Simulation summary

With r²SCAN+rVV10, we obtain for an MFM capacitor at V = 0 (film: Pca21 Hf<sub>0.5</sub>Zr<sub>0.5</sub>O<sub>2</sub> (001), both electrodes: TiN (111) with Ti termination) (8 cation planes thick, ordered alloy, rock-salt TiN strained to fit the film, abrupt single-domain model, polarization counted from cubic fluorite, polarized from bottom to top, with one added H atom between cation planes 2 and 3 from the bottom, one per 79 Å², neutral cell, planes counted from the interface that the polarization points away from) (remark: not checked against measurements; the defect may be spread over several sites; the film became distorted at an interface) a defect-induced band shift relative to the Fermi level in cation plane 1 of -0.08 eV, a defect-induced band shift relative to the Fermi level in cation plane 2 of -0.42 eV, a defect-induced band shift relative to the Fermi level in cation plane 3 of -0.33 eV, a defect-induced band shift relative to the Fermi level in cation plane 4 of -0.25 eV, a defect-induced band shift relative to the Fermi level in cation plane 5 of -0.19 eV and a defect-induced band shift relative to the Fermi level in cation plane 6 of -0.11 eV.